Simulation summary

1. ZnIn₅Ga₄ in No. 12: r2SCAN (remark: elastically unstable) elastic stiffness C11 54.9 GPa, elastic stiffness C12 47.4 GPa, elastic stiffness C13 44.8 GPa, elastic stiffness C22 52.6 GPa, elastic stiffness C23 39.9 GPa, elastic stiffness C33 52.0 GPa